DFT results

Ca3Mg2Zn2, (100)-oriented slab, film thickness ~11 Å, plane indexed on the ordered lattice, Al replacing the outermost Mg atoms by DFT-PBEsol → work function Φ 3.5 eV
trigonal Co2AgAl [P3m1], (11-20) slab, 6.7 Å slab by DFT-HSE06 → work function Φ 4.2 eV
monoclinic MnAlB [C2/m], (010) slab, 7.3 Å slab by r²SCAN+rVV10 → work function Φ 4.6 eV
monoclinic CaNi2In2 [C2/m], (010) slab, 6.0 Å slab by HSE12s → work function Φ 3.7 eV
Au3In5Sn, (010)-oriented slab, parent-cubic {110} orientation, thickness of about 14 Å, with replacement of the outermost indium by antimony by DFT-r2SCAN → work function Φ 4.3 eV
monoclinic Ti4Mo3 [C2/m], (001) slab, 10.4 Å slab by DFT-HSE06 → work function Φ 3.8 eV
Y2CoAl4Ge2, (001)-oriented slab, film thickness ~10 Å, plane indexed on the ordered lattice, La replacing the outermost Y atoms by DFT-PBEsol → work function Φ 2.4 eV
rhombohedral CaZn [R-3m], (11-20) slab, 6.5 Å slab by HSEsol → work function Φ 3.2 eV
In4SnTe5 [I4/mmm], (110) surface, 12.4 Å film by mBEEF → work function Φ 4.6 eV
WPt5Cu4 [P4/mmm], (110) surface, 7.8 Å film by DFT-PBEsol → work function Φ 5.2 eV
MoAlSb, (100)-oriented slab, approx. thickness 9 Å, Tl instead of the outermost Al by DFT-PBEsol → work function Φ 4.1 eV
gray As [R-3m], nanosheet, 4L by HSEsol (remark: doubtful) → work function Φ 4.4 eV [experiment: As (R-3m): work function 3.75 eV (polycrystal, not well substantiated, photoelectric)]